* Pd2Si (palladium silicide) (space group P-62m), freestanding (0001) thin film (t = 0.19 nm), 1 atomic layer, both faces Pd/Si-terminated and cut 1.75 Å above the next Pd/Si layer, 300 K, current along [1-100]: PBEsol + non-self-consistent spin-orbit coupling on rescaled r²SCAN geometries (remark: not checked against measurements) ballistic conductance normalised to width 2.85 G₀/nm, ballistic conductance per unit cross-sectional area 1.14 ×10¹⁵ S/m², ballistic conductance per area normalized to the bulk value 3.33, conductivity normalised by its bulk value at the same constant τ 3.81
* gas-phase reaction V(OEt)4 + NH3 → V(NH2)(OEt)3 + EtOH: PBE0-D3(BJ) (remark: not checked against measurements; the barrier from the reactants' complex may be much higher) single-step enthalpy of the transition state relative to separated reactants at 298 K 48.8 kJ/mol, entropy of the transition state relative to the separated reactants at 298 K and 1 bar, single step -171 J/(mol K)
* H2O2 adsorbed on amorphous Si3N4 with 4.3 NH2 and 4.3 NH per nm², molecularly adsorbed at 0.86 per nm²: HSE06-D3//r²SCAN+rVV10 (remark: not checked against measurements; one small patch, and a learned potential made the glass; the surface is metastable, as it has a lower form) adsorption energy, negative when adsorption is favourable -0.98 eV
* amorphous In-Zn oxide (In:Zn = 2:1), O atom (of a hydroxyl; neighbours Zn at 2.04 Å (which has 4 O), In at 2.21 Å (6 O), In at 2.27 Å (5 O); H at 0.981 Å; 0.98 Å from the defect) at interstitial H (charge +1; as a hydroxyl; nearest metals Zn at 2.4 Å, Zn at 2.5 Å, In at 2.6 Å, In at 2.7 Å and In at 2.9 Å): LAK on r²SCAN geometries (remark: such values missed their lab check; a learned potential made the glass) ¹⁷O C_Q -5.68 MHz, quadrupolar asymmetry 0.08
* ZrO2 (Pca2₁) doped with Ge at 6.25% of the cation sublattice, (001) film, -3% biaxial strain, Zr30Ge2O64 SQS cell, homogeneous polarization switching via the tetragonal phase: r2SCAN (remark: not checked against measurements) energy barrier to polarisation reversal, ΔE_b 43.8 meV per formula unit, reaction energy of polarization switching, E_final − E_initial, without dopant rearrangement 9.8 meV per formula unit, spontaneous polarisation along c, taken as half the switched charge 54.5 μC/cm2
* self-diffusion along the symmetrical Σ9 (221)[1-10] tilt boundary in face-centered cubic rhodium: r2SCAN (remark: this method missed its lab check) E_f(V_Rh) 1.44 eV, E^f_SIA (Rh) 1.99 eV
* C2H4 on the 0.25 ML hcp-O (2×2) precovered Ru(0001) surface, molecularly adsorbed at 0.99 per nm²: RPBE (remark: not checked against measurements) adsorption energy, negative when adsorption is favourable -0.31 eV
* HfO2 (tetragonal, P42/nmc) with [Sr] = 6.25% of cation sites, compensating [V_O] = 3.12% of O sites and the dopants filling consecutive cation planes normal to the FE-phase b axis one by one, fully relaxed Hf30Sr2O62 supercell: PBEsol (remark: not checked against measurements; the tetragonal cell is distorted, and is tetragonal only on average) computed bandgap (counting any defect levels) 3.89 eV
* gas-phase reaction SnCl3(NEt2) → SnCl3(NHEt) + C2H4: CCSD(T)//PBE0-D3(BJ) (remark: not checked against measurements) ΔH_rxn at 298 K 77.1 kJ/mol
* m-hafnia, La_Hf, total spin moment of 1 μB in the 0 charge state and 0 μB in the -1 charge state: HSE06 (remark: such energies were too low in their lab check) vertical PL energy, conduction band electron captured by the defect at q = 0 3.41 eV
* amorphous In-Ga-Zn-O (In:Ga:Zn = 1:3:2), O atom (bonded to 1 In, 1 Ga and 1 Zn at 1.83 to 2.08 Å), quenched structure 7, no defects: r²SCAN with semicore states (remark: such values missed their lab check; a learned potential made the glass) ¹⁷O C_Q 4.98 MHz
* two-atom system of uncharged Ga and Sr in free space, lowest electronic state found, classical scattering, repulsive part of the potential, vs. center-of-mass energy: scalar-relativistic LDA (remark: not checked against measurements) cross section for momentum transfer at an energy of 100 eV 4.26 Å², cross section for momentum transfer at an energy of 300 eV 2.56 Å², cross section for momentum transfer at an energy of 1000 eV 1.41 Å², cross section for momentum transfer at an energy of 3000 eV 0.741 Å²
* NbAs (niobium arsenide) (space group I41md), freestanding (001) thin film (t = 1.77 nm), asymmetric slab of 12 atomic layers, ordered N adlayer (8.3 atoms/nm²) on the Nb-terminated top surface, 300 K, transport along the higher-conductivity in-plane <100> direction: r2SCAN (remark: not checked against measurements; for the clean film: magnetic here, unlike the bulk, perhaps spuriously) ballistic conductance relative to the clean film along the same crystal direction 1.36
* Ge (Fd-3m) with Si on 1.56% of the Ge sites (6.8×10²⁰ cm⁻³), periodic array of neutral dopants, at the undoped r2SCAN lattice, no spin-orbit coupling, conduction band edge taken at L: LAK on r²SCAN geometries (remark: the same calculation in HSE06 missed its lab check) computed change in E_g with doping (host-like valence edge to host-like conduction edge) 0.013 eV
* monoclinic gallium(III) oxide, V_Ga, octahedrally coordinated Ga site, q = -3, defect density 1e20 cm⁻³, without phonon-carrier scattering, orientation-averaged: PBEsol (partly with r²SCAN force constants) + T-matrix and Boltzmann transport (remark: the same calculation in r2SCAN missed its lab check on dopants that give free carriers; the defect's scattering is probably a little low; a lower structure may have been missed; this charge state may not be the stable one) thermal conductivity (lattice part, 200 K) 18.2 W/(m K), thermal conductivity (lattice part, 400 K) 9.73 W/(m K), thermal conductivity (lattice part, 600 K) 6.78 W/(m K)
* the gas-phase dissociation VCl3(OEt)⁺ → VCl2(OEt) + Cl⁺: ωB97M-V//ωB97X-D3(BJ) (remark: not checked against measurements) energy of dissociation at 0 K 7.24 eV